Computed values

BaCrS3 (P63/mmc), (10-10) surface, 22.8 Å film
functional: PBEsol
avg. NN distance r_NN: 2.501 angstrom
distance between the top and bottom atomic planes of the slab: 20.88 angstrom
shortest interatomic contact: 2.308 angstrom

SrMnSi, thin (100)-oriented layer, ~10 Å thick, indexed on the ordered crystal's axes, outermost Sr replaced by Ba
functional: PBEsol
avg. NN distance r_NN: 2.569 angstrom
thickness between the outermost atoms: 8.371 angstrom
shortest interatomic distance between a substituted site and the remainder of the film: 3.151 angstrom

Ti3Te (No. 221), (111) surface, 11.8 Å thick
functional: r2SCAN
avg. NN distance r_NN: 2.800 angstrom
distance between the top and bottom atomic planes of the slab: 10.05 angstrom
shortest interatomic contact: 2.750 angstrom

MgCrF6 (P312), (11-20) surface, 9.6 Å film
functional: r2SCAN
avg. NN distance r_NN: 1.809 angstrom
distance between the top and bottom atomic planes of the slab: 9.928 angstrom
shortest interatomic contact: 1.680 angstrom